First-principles data

HSE06 gives the Ag2Ti (10-11) surface (space group P6/mmm) (4.5 Å thick layer) a calculated bandgap energy of 0.00 eV. GGA-PBEsol gives HgMg2Se2Te (space group Cmc21) an E_form of -0.79 eV atom⁻¹. HSE06 predicts that the (110) surface of Ag2GeS2Se (space group Cmc21) (6.0 Å film) has a surface formation energy of 0.26 J/m2. HSE06 predicts that anatase-type NOTa has a cell length a of 3.899 Å, a c-axis length of 10.28 Å, a D_calc of 8.966 g cm⁻³, an avg. NN distance r_NN of 1.949 Å and a minimum interatomic distance of 1.941 Å.